DFT results

FeCoNiAl intermetallic (P4mm) (+4.5% [100]/[001] shear strain) was studied in DFT-PBEsol, where its N(E) within ~0.2 eV of E<sub>F</sub> equals 0.910 states/eV per atom, its average Fermi velocity equals 2.296 10⁵ m/s, its electron spin polarization in an energy window around E<sub>F</sub> equals -59.31 %, its largest atomic spin magnetic moment equals 2.747 Bohr magnetons, its energy relative to the unstrained structure equals 9.018 meV per atom and its tangential stress equals 5.672 GPa.

Cu2SeTe (P-6m2) (+0.8% uniaxial strain along [0001]) was studied in DFT-PBEsol, where its N(E) within ~0.2 eV of E<sub>F</sub> equals 0.543 states/eV per atom, its average Fermi velocity equals 6.805 10⁵ m/s, its energy relative to the unstrained structure equals 0.261 meV per atom and its uniaxial stress (+ tensile, − compressive) equals 0.498 GPa.

InBAs<sub>2</sub> (R3m) was studied in DFT-PBEsol, where its N(E) within ~0.2 eV of E<sub>F</sub> equals 0.134 states/eV per atom.

titanium niobium nitride (Ti<sub>3</sub>Nb<sub>2</sub>N<sub>5</sub>) (R-3m) was studied in DFT (r2SCAN), where its N(E) within ~0.2 eV of E<sub>F</sub> equals 0.388 states/eV per atom.

NiCu<sub>2</sub>Al<sub>2</sub> intermetallic (R3m) was studied in LAK, where its N(E) within ~0.2 eV of E<sub>F</sub> equals 0.446 states/eV per atom.

Within revPBE, AgAl intermetallic (P4/mmm) (with the lattice vectors of AgIn) is found to have a N(E) within ~0.2 eV of E<sub>F</sub> of 0.393 states/eV per atom and an average Fermi velocity of 10.28 10⁵ m/s.

niobium carbide (P6<sub>3</sub>/mmc) (with the lattice vectors of NbN) was studied in DFT-PBE, where its N(E) within ~0.2 eV of E<sub>F</sub> equals 0.548 states/eV per atom, its average Fermi velocity equals 4.288 10⁵ m/s, its orientationally averaged unscreened plasma frequency equals 5.602 eV, its bare in-plane plasma frequency ω<sub>p</sub>,ab equals 4.980 eV, its Drude plasma energy ħω_p along the c axis equals 6.674 eV and its ⟨ρλ⟩ (orientational average) equals 7.716 10⁻¹⁶ Ω m².

Within DFT (r2SCAN), HfZr2SiN4 (Pmm2) is found to have a N(E) within ~0.2 eV of E<sub>F</sub> of 0.210 states/eV per atom.

Within DFT-PBEsol, Ti<sub>2</sub>Mo<sub>2</sub>CN (Imm2) (+1.6% biaxial strain parallel to (100), zero out-of-plane strain) is found to have a N(E) within ~0.2 eV of E<sub>F</sub> of 0.758 states/eV per atom, an energy relative to the unstrained structure of 10.55 meV per atom and a mean in-plane stress σ<sub>∥</sub> (positive = tensile) of 8.392 GPa.

Within r2SCAN+SOC, Cu<sub>6</sub>Ir<sub>3</sub>Pt intermetallic (P-6m2) (at 8 GPa) is found to have a N(E) within ~0.2 eV of E<sub>F</sub> of 0.808 states/eV per atom.

Ni (I4/mmm) (at 8 GPa) was studied in DFT (LDA) (remark: doubtful), where its N(E) within ~0.2 eV of E<sub>F</sub> equals 1.397 states/eV per atom and its electron spin polarization in an energy window around E<sub>F</sub> equals -57.57 %.

Within DFT (r2SCAN), HfZr (P-6m2) is found to have a N(E) within ~0.2 eV of E<sub>F</sub> of 0.758 states/eV per atom and an average Fermi velocity of 3.712 10⁵ m/s.